Simulation summary

| crystal | system | theory | remark | result |
|---|---|---|---|---|
| the aqueous equilibrium [BF2(OH)(H2O)] + HF ⇌ [BF3(H2O)] + H2O | - | PBE0-D3(BJ)/SMD//B3LYP-D4 with no outer waters | not checked against measurements, and ωB97M-V/SMD's mean absolute error on binding constants is 8.1 log units | decadic logarithm of Keq at 25 °C 5.3 |
| complexation reaction [RuF(OH)3(H2O)2] + HF ⇌ [RuF2(OH)2(H2O)2] + H2O in aqueous medium | - | ωB97M-V/SMD//B3LYP-D4 with no outer waters | not checked against measurements, and ωB97M-V/SMD's mean absolute error on binding constants is 8.1 log units | decadic logarithm of Keq at 25 °C 4.3; standard Gibbs free energy of reaction at 25 °C -24.5 kJ mol⁻¹ |
| [TaF4(OH)2]⁻ + HF = [TaF5(OH)]⁻ + H2O (aqueous) | - | LC-ωPBE-D3(BJ)/SMD//B3LYP-D4 with no outer waters | not checked against measurements, and ωB97M-V/SMD's mean absolute error on binding constants is 8.1 log units | decadic logarithm of Keq at 25 °C 8.3 |
| complexation reaction [Hf(OH)4(H2O)2] + C2H5NO2 ⇌ [Hf(C2H5NO2)(OH)4(H2O)] + H2O in aqueous medium | ligand, in any protonation state: glycinate | DLPNO-CCSD(T)/CBS//B3LYP-D4 plus ωB97M-V/SMD solvation with no outer waters | not checked against measurements, and ωB97M-V/SMD's mean absolute error on binding constants is 8.1 log units | decadic logarithm of Keq at 25 °C 3.5 |
| conversion of aqueous [PtCl2(OH)4]²⁻ to [PtCl3(OH)3]²⁻ and H2O by H⁺ and Cl⁻ ions | - | ωB97M-V/SMD//B3LYP-D4 with no outer waters and a literature proton hydration energy | not checked against measurements, and ωB97M-V/SMD's mean absolute error on binding constants is 8.1 log units | decadic logarithm of Keq at 25 °C 12.5; standard Gibbs free energy of reaction at 25 °C -71.2 kJ mol⁻¹ |
| complexation reaction [Ru(OH)4(H2O)2] + NH3 ⇌ [Ru(NH3)(OH)4(H2O)] + H2O in aqueous medium | - | LC-ωPBE-D3(BJ)/SMD//B3LYP-D4 with no outer waters | not checked against measurements, and ωB97M-V/SMD's mean absolute error on binding constants is 8.1 log units | decadic logarithm of Keq at 25 °C 9.1 |
| the aqueous equilibrium [WO(O2)(OH)2(H2O)2] + H2O2 ⇌ [WO(O2)2(H2O)2] + 2 H2O | ligand, in any protonation state: peroxide | ωB97M-V/SMD//B3LYP-D4 with 12 explicit outer waters plus a DLPNO-CCSD(T) correction found without them | not checked against measurements, and ωB97M-V/SMD's mean absolute error on binding constants is 1.8 log units | decadic logarithm of Keq at 25 °C 5.3 |
| aqueous-phase complexation reaction B(OH)3 + C4H6O6 ⇌ B(C4H4O6)(OH) + 2 H2O | ligand, in any protonation state: L-tartrate | DLPNO-CCSD(T)/CBS//B3LYP-D4 plus ωB97M-V/SMD solvation with no outer waters | not checked against measurements, and ωB97M-V/SMD's mean absolute error on binding constants is 8.1 log units | decadic logarithm of Keq at 25 °C -2.0 |